First-principles data

1. free-standing (110) film of 5 cation layers cut from zinc blende (F-43m) GaN, Miller indices referred to a 4.5 × 4.5 × 4.5 Å cell, clean surface: r2SCAN+rVV10 (remark: not checked against measurements) average bond length d_avg of surface N coordinated to 3 metal atoms 1.88 angstrom, average Bader charge of 3-fold coordinated surface N -1.52 e
2. (0001) slab in vacuum with 2 cation layers cleaved from bulk wurtzite AlN (space group P6_3mc), 2×2 cell, with 1 × (N³⁻ added on the positive face and N³⁻ taken off on the negative face) per 33 Å² cell, faces named by its polarization as cut: r2SCAN+rVV10 (remark: not checked against measurements; the film left that phase as it relaxed, and what it became depends on the search; the phase may yet survive in DFT) average M–N_3c bond length on the negative polar face 1.80 angstrom, mean atoms-in-molecules (AIM) charge per N atom bonded to 3 cations at the negative (P−) polar face -2.32 e, average M–N_4c bond length on the negative polar face 1.90 angstrom, mean atoms-in-molecules (AIM) charge per N atom bonded to 4 cations at the negative (P−) polar face -2.36 e